{"formula": "ordered InGaS2.5Se0.5", "sg": "C2, monoclinic", "case": "-3% uniaxial strain along [100]", "xc": "HSE", "softest optical mode frequency at q = 0 (negative if unstable) [cm^-1]": 55.20}
{"formula": "ZrNiSi", "sg": "P63mc", "xc": "GGA-PBEsol", "softest optical mode frequency at q = 0 (negative if unstable) [cm^-1]": 155.1}
{"formula": "ZrPt2", "sg": "Immm", "case": "on the lattice of NbPt2", "xc": "HSE", "softest optical mode frequency at q = 0 (negative if unstable) [cm^-1]": 103.8}
{"formula": "ordered CuInS1.5Te0.5", "sg": "C2, monoclinic", "xc": "r²SCAN", "softest optical mode frequency at q = 0 (negative if unstable) [cm^-1]": 65.25}
{"formula": "IrIn2", "sg": "C2/m", "case": "+3% biaxial strain in the (001) plane", "xc": "r²SCAN", "softest optical mode frequency at q = 0 (negative if unstable) [cm^-1]": 86.32}
{"formula": "Mg4Zn3Ga", "sg": "P4/mmm, tetragonal", "xc": "GGA-PBEsol", "softest optical mode frequency at q = 0 (negative if unstable) [cm^-1]": 70.94}
{"formula": "ordered Rb0.5K0.5LiSe", "sg": "P4mm, tetragonal", "xc": "PET-OMat-S+D3(BJ) (machine-learned potential)", "softest optical mode frequency at q = 0 (negative if unstable) [cm^-1]": 80.78}
{"formula": "Ag3NbS4", "sg": "I-43m, cubic", "xc": "r²SCAN", "softest optical mode frequency at q = 0 (negative if unstable) [cm^-1]": 23.62, "mean high-frequency relative permittivity": 9.620, "long-wavelength index of refraction (isotropic average)": 3.102, "birefringence (n_e − n_o)": 0.000}
{"formula": "chalcopyrite cadmium tin phosphide", "case": "+3% shear strain between [110] and [001]", "xc": "MACE-MPA-0 (machine-learned potential)", "softest optical mode frequency at q = 0 (negative if unstable) [cm^-1]": 52.12}
{"formula": "TaAg2Ga3", "sg": "P4mm, tetragonal", "xc": "GGA-PBEsol", "softest optical mode frequency at q = 0 (negative if unstable) [cm^-1]": 20.53}
{"formula": "Nb2Ta", "sg": "C2/m", "case": "+1% uniaxial strain along [100]", "xc": "MACE-MPA-0 (machine-learned potential)", "softest optical mode frequency at q = 0 (negative if unstable) [cm^-1]": 137.3}
{"formula": "BaBi", "sg": "P-62m, hexagonal", "xc": "GGA-PBEsol", "softest optical mode frequency at q = 0 (negative if unstable) [cm^-1]": 40.37}
{"formula": "LaNi4In", "sg": "F-43m, cubic", "xc": "MACE-MPA-0 (machine-learned potential)", "softest optical mode frequency at q = 0 (negative if unstable) [cm^-1]": 97.19}
{"formula": "NiSi", "sg": "Pmmn", "case": "+2.25% shear strain between [001] and [010]", "xc": "GGA-PBEsol", "softest optical mode frequency at q = 0 (negative if unstable) [cm^-1]": 181.8}
{"formula": "CuHg2AlTe4", "sg": "I-4, tetragonal", "xc": "GGA-PBEsol", "softest optical mode frequency at q = 0 (negative if unstable) [cm^-1]": 28.81, "lattice contribution to the thermal conductivity normal to the c axis at 300 K [W/m·K]": 1.827}
{"formula": "LiMgBi", "sg": "R-3m, rhombohedral", "xc": "PET-OMat-S (machine-learned potential)", "softest optical mode frequency at q = 0 (negative if unstable) [cm^-1]": 32.88}